[r2SCAN, with HSE06's ε∞] monoclinic CaYO₂(O₂) (Cm): static dielectric constant = 9.0
[DFT-HSE06] monoclinic Tb₃In₅S₁₂ (P2₁/m): static dielectric constant = 19.2